Computed values

r2SCAN+rVV10 predicts that a free-standing (001) film of 3 cation layers cut from polar orthorhombic (Pca21) HfO2 (polar axis c, with 1 × (F⁻ added on the positive face and O replaced by F on the negative face) per 26 Å² cell) (remark: the same calculation in HSE06 missed its lab check; the k-mesh can miss a band edge) has an E$_{vac}$ − E$_{VBM}$(bulk) at the positive polar surface of 6.91 eV and an ionisation energy I from bulk E$_{v}$ at the surface with negative bound charge of 8.28 eV.
one-shot HSE06 on r2SCAN+rVV10 orbitals and geometries gives a free-standing (001) slab of polar orthorhombic (Pca21) Hf$_{0.5}$Zr$_{0.5}$O$_{2}$ with 6 cation layers (polar axis c, Hf and Zr in alternate planes, with 1 × (O replaced by N on the positive face and H⁺ added on the negative face) per 26 Å² cell) (remark: this method missed its lab check; sensitive to the arrangement of H; the k-mesh can miss a band edge) an E$_{vac}$ − E$_{VBM}$(bulk) at the positive polar surface of 8.92 eV and an ionisation energy I from bulk E$_{v}$ at the surface with negative bound charge of 7.39 eV.
one-shot HSE06 on r2SCAN+rVV10 orbitals and geometries gives an unsupported 8-cation-layer ZrO$_{2}$ (100) slab cleaved from the tetragonal P42/nmc phase (indexed with a = 3.6 Å, b = 3.6 Å, c = 5.2 Å, 1 × (O → 2 Cl) per 37 Å² surface cell on each side) (remark: not checked against measurements; the k-mesh can miss a band edge) an energy from the valence band maximum to the vacuum level (average of both surfaces) of 8.90 eV, an electron affinity χ (two-surface average) of 3.87 eV and a calculated bandgap (counting any surface states) of 5.04 eV.